First-principles data

When CaScS2 (P63/mmc) is calculated with PET-OMAD-S (machine-learned potential), the volume is 19.2 Å³ per atom.
When TaNa3Se4 (No. 121) is calculated with WC (remark: doubtful: it includes the strain energy of another functional's geometry), the formation energy is -0.90 eV per atom.
We ran HSE06 on ScGe2SbSeS4 (No. 8) and found that its density is 3.953 g/cm³, its mean distance to the nearest neighbour is 2.461 Å, its lattice constant a is 12.47 Å, its lattice constant b is 5.460 Å, its lattice constant c is 8.739 Å and its β of the conventional cell is 132.8 °.
When AuPd4 (No. 12) is calculated with PBEsol+DMFT, the largest lasting moment of a d shell in the paramagnet is 0.149 μB, the largest instantaneous moment of a d shell is 0.734 μB and the mass enhancement of the quasiparticles is 1.263.
We ran vdW-DF2 on GaInAl2PSb3 (No. 38) and found that its calculated band gap is 0.00 eV.
We ran HSE06+D3(BJ) on SnNbS2Se2 (No. 187) (at 1 GPa) and found that its density of states within about 0.2 eV of the Fermi level is 0.427 states/eV per atom.
We ran GGA-PBEsol on TiAuGa (F-43m) (on the lattice of HfAuGa) and found that its calculated band gap is 0.57 eV.
We ran SCAN on InGaPSb (P3m1) (+6.75% shear strain between [0001] and [1-100]) (remark: doubtful: the gap is so narrow that the bands may be crossed or inverted) and found that its calculated smallest direct gap is 0.126 eV.